compound & space group & case & method & remark & result \\
\hline
monoclinic HfO2 & P21/c & W on Hf's site next to a vacancy of O, on the O site with 3 Hf neighbours at a mean 2.08 Å, net spin 1 μB at charge +3 and 2 μB at charge +2 & r²SCAN & the spin is unsure; the pair isn't bound at some charges & configuration-coordinate difference ΔQ between the q = +3 and q = +2 equilibrium geometries 2.14 amu^½ Å; maximum displacement of any atom between the q = +3 and q = +2 geometries 0.13 Å \\
beta-Si$_3$N$_4$ & P6$_3$/m, No. 176 & complex formed by a Ge atom occupying a Si lattice site and a Ge atom occupying a Si lattice site, spin-polarized, total moment 1 μB at charge state -1 and 0 μB at charge state -2, not the lowest-energy structure but a metastable one at charge state -2 & HISS & one charge is never the lowest (negative U) & configuration-coordinate difference ΔQ between the q = -1 and q = -2 equilibrium geometries 2.62 amu^½ Å; maximum displacement of any atom between the q = -1 and q = -2 geometries 0.39 Å \\
4H-SiC & - & complex formed by a P atom occupying a Si lattice site and a C-site vacancy, C(k) and Si(k) sites, spin moment 1 μB in the +2 charge state and 0 μB in the +1 charge state, with the +1 state in a metastable geometry & DD-r2SCAN & - & configuration-coordinate difference ΔQ between the q = +2 and q = +1 equilibrium geometries 1.20 amu^½ Å; maximum displacement of any atom between the q = +2 and q = +1 geometries 0.11 Å \\